Simulation summary

compound & space group & case & theory & remark & result \\
\hline
ZrSi2 & Cmcm & B on Si's site, the 4c Si site whose nearest neighbor is Si at 2.60 Å & r2SCAN + defect scattering theory & not checked against measurements & orientationally averaged specific residual resistivity (dilute limit) 2.33 μΩ cm per at.%; specific residual resistivity along the a axis (dilute limit) 1.32 μΩ cm per at.%; specific residual resistivity along the b axis (dilute limit) 4.65 μΩ cm per at.%; Δρ0,c per at.% in the dilute limit 1.01 μΩ cm per at.% \\
TiN & Fm-3m, cubic & Ru_i & RPBE on r2SCAN geometries & not checked against measurements & dissolution energy of Ru, referenced to bulk Ru 8.94 eV \\
unsupported (100) thin film of I41/amd anatase TiO2 with a thickness of 8 metal-atom layers & - & at +2% biaxial strain, bare & r2SCAN+rVV10 & this method missed its lab check & percentage change from bulk in the separation of cation layers 1 and 2 (labelled from the surface inwards, mean of upper and lower faces) -16.4 %; percentage change from bulk in the separation of cation layers 2 and 3 (labelled from the surface inwards, mean of upper and lower faces) 14.4 %; percentage change from bulk in the separation of cation layers 3 and 4 (labelled from the surface inwards, mean of upper and lower faces) -10.5 %; percentage change from bulk in the separation of cation layers 4 and 5 (labelled from the surface inwards, mean of upper and lower faces) 9.9 % \\
amorphous In-Ga-Zn oxide (In:Ga:Zn = 3:1:2) & - & O atom (bonded to 3 In and 1 Zn; to 4 In without the defect; 3.77 Å from the defect) at an O vacancy holding one H (charge +1; as H on metal; the missing O was bonded to 2 In and 2 Zn; nearest metals Zn at 1.8 Å, In at 2.1 Å, In at 2.5 Å, Zn at 2.6 Å and In at 3.1 Å) & r²SCAN & such values missed their lab check; a learned potential made the glass & ¹⁷O quadrupole coupling constant (C_Q) 4.27 MHz; quadrupolar asymmetry parameter ηQ 0.57 \\
Al3O3N in non-crystalline form & - & reaction Al-O + H2O → Al-OH + H-O of one molecule with one Al-O bond, lowest found in a search over such bonds & r2SCAN+rVV10 & this method missed its lab check on reaction energies; a learned potential made the glass; the search is unsure in glasses with a metal & ΔrE relative to the infinitely separated molecule and glass, negative if exoergic -1.03 eV \\
the fcc Ir(001) / 6.8 F atoms per nm² / fcc Ir(001) junction & - & listed from the bottom up, close-packed rows parallel & PBEsol + Landauer transport & the same calculation in r2SCAN missed its lab check on sharp joins of pure metals; an idealized interface; a lower structure may exist & areal resistance 0.581 fΩ m²; R̄ 54.2 %; Landauer–Büttiker conductance per unit area 0.9330 ×10¹⁵ S/m² \\
Hf(HI)(NH)I adsorbed on Hf/N-terminated HfN(100) & - & - & rev-vdW-DF2 & the program warned about an electronic state; some starts fell apart, so it may be short-lived & d(Hf–N) in the adsorbate 1.97 Å; d(N–H) in the adsorbate 1.02 Å \\
butanal adsorbed on α-cristobalite SiO2(101) with 2.4 OSiMe3 and 2.4 OH per nm² & - & coverage 0.61 per nm², reacted: C5H11O (with CH3 from the surface, on Si) & rev-vdW-DF2//r2SCAN+rVV10 & not checked against measurements; one of several forms of this termination; other products may be lower & reaction energy for chemisorption from the gas, with reaction at the surface (negative = exothermic) -1.81 eV \\
clean Cu(111) & - & reaction Mo(MeCp)(CO)2(NO) → Mo(MeCp)(CO)2* + NO* (Mo(MeCp)(CO)2(NO) = dicarbonyl(methylcyclopentadienyl)(nitrosyl)molybdenum), 0.88 nm² cell & r2SCAN+rVV10 & this method missed its lab check on barriers; a structure isn't fully relaxed & activation energy from the adsorbed state 0.49 eV; energy of the transition state with respect to the separated reactants -0.79 eV \\
amorphous Ta2O5 with 4.7 OH per nm² & - & C atom (in C6H18N3Ti; bonded to 3 H and N; one of 6 alike) of the adsorbed product of the step O-H* + Ti(NMe2)4 → O-Ti(NMe2)3* + HNMe2, coverage 0.79 per nm² & PBEsol ΔSCF on r2SCAN+rVV10 geometries & not checked against measurements; one small patch, and a learned potential made the glass; the surface is metastable, as it has a lower form; the product may have lower forms & C 1s XPS chemical shift vs. C bonded to 3 H and N in gas-phase Ti[N(CH3)2]4 -0.85 eV \\
bixbyite In2O3 & - & Ni_In, on the 8a site with 6 O neighbours at a mean 2.18 Å & r2SCAN with HSE06 band edges & this method missed its lab check on levels & E_ZPL (hole capture, initial charge 0) 1.70 eV; structural relaxation energy after a defect of charge 0 captures a hole 0.72 eV; mean phonon energy Eph for capture of a hole by the 0 charge state 50 meV; lower bound on the HR factor for hole capture at charge 0 14.3; classical barrier for nonradiative hole capture in charge state 0 0.34 eV; 300 K emission peak width (FWHM) for capture of a VBM hole by the 0 charge state 0.52 eV \\
IrH(PF3)* → IrH* + PF3* on Si-terminated IrSi(011) (lattice parameters b < a < c) & - & - & r2SCAN+rVV10//rev-vdW-DF2 & the same calculation in rev-vdW-DF2 missed its lab check; a much lower path may exist; only an estimate, as no saddle converged & forward barrier Ea,fwd, referenced to the adsorbed reactant 2.07 eV \\
the gas-phase dissociative ionization e⁻ + TaCl4(StBu) → TaCl4⁺ + StBu + 2 e⁻ & - & - & PBE0-D3(BJ)//ωB97X-D3(BJ) & not checked against measurements & thermochemical threshold at 0 K 9.88 eV \\
aqueous cleavage of the Sn-O bond of Sn(OH)3-OGa(OH)2(H2O) (a cluster model of an oxide of In, Ga, Zn or Sn, such as IGZO or ITO) by OH⁻ & - & 3 further explicit waters, etchant at 1 mol/L, hydrolysis & r2SCAN-D4/SMD//B3LYP-D4 & this method missed its lab check; the metal has fewer neighbors than in many solids, so may react far more easily than its film; the metal may hold too few waters; ωB97M-V's barriers on metals are below measured ones; forms with a further bridge, which can be much lower, were left out & Gibbs free energy barrier at 25 °C (largest rise from the reactants or any preceding minimum) 45.9 kJ/mol; log10 of the pseudo-first-order Eyring rate constant per bond in s⁻¹ at 25 °C and 1 mol/L etchant 4.7 \\
gaseous RuI(CO)4 & - & name: tetracarbonyliodoruthenium & ωB97M-V//ωB97X-D3(BJ) & - & spin multiplicity of the ground state 2 \\
am-InGaZnO4 & - & O atom (neighbours Ga at 1.85 Å (which has 4 O), Ga at 1.95 Å (5 O), Ga at 2.14 Å (6 O), In at 2.17 Å (6 O)), defect-free, quenched sample 5, 1 eV broadening, energy scale calibrated to ZnO's measured peak & r2SCAN with half a core hole & not checked against measurements; a learned potential made the glass & O K-edge absorption cross section at the 1st of 3 peaks 1.04 Mb; O K-edge XAS peak cross-section (peak 2 of 3) 1.12 Mb; absolute height of the 3rd of 3 oxygen K-edge absorption peaks 0.92 Mb \\